Formula	Case	Theory	Remark	Result
O vacancy with added H near the interface of orthorhombic Hf0.5Zr0.5O2(100) on amorphous SiO2	offset 0.3 Å from interface no. 1 toward the interior of the orthorhombic Hf0.5Zr0.5O2	DFT-HSE06	one site in one model; the passivant doesn't stay bonded at the defect; includes a wider rearrangement of the stack; its depth differs with its charge; not checked against measurements	passivation reaction energy (negative if exothermic) exchanging atoms with H2 molecules (Fermi level at mid-gap of orthorhombic Hf0.5Zr0.5O2) -0.96 eV
gas-phase dissociative ionization e⁻ + BBr3(NCMe) → BBr3 + MeCN⁺ + 2 e⁻	NCMe: acetonitrile	ωB97M-V//ωB97X-D3(BJ)	not checked against measurements	reaction threshold energy from thermochemistry at 0 K 12.32 eV